First-principles data

DFT (r2SCAN) predicts that ThUPt3Au intermetallic [P-4m2, #115] has a volume per atom of 21.0 Å^3/atom.
DFT-PBE predicts that YNi intermetallic [Pm-3m, #221] has a calculated energy band gap of 0.00 eV.
VASP (PBEsol) gives SnS, doped with 10^18 cm⁻³ Na, grown at 500 °C with anion share 1 and 10^−2.5 bar of hydrogen, annealed at 275 °C (remark: hydrogen from H2 or its compound with the anion, whichever gives it the lower chemical potential; in holes, at the solubility limit) a log10 of the maximum achievable doping in cm⁻³ of 20.48.
r2SCAN+rVV10 predicts that the (01-12) face of barium osmium oxide (BaOsO5) [R32, #155] has an ionization potential (IP) of 7.11 eV.
r2SCAN+rVV10 gives indium bromide (InBr) [Cmcm, #63] a formation energy per atom of -0.74 eV per atom. Experiment gives it a formation enthalpy of -41.9 kcal/mol, or -0.908 eV/atom (298 K).
DFT (r2SCAN) gives BaCu intermetallic [Cmcm, #63] a volume per atom of 35.4 Å^3/atom.
DFT-PBEsol predicts that cobalt zinc germanide (Co4Zn5Ge3) [P4mm, #99] has a net magnetic moment μ of 0.00 μ_B/atom.
DFT (r2SCAN) gives the (100) surface of RbNaPd4P4 [Pmc21] a surface energy per unit area of 0.32 J/m².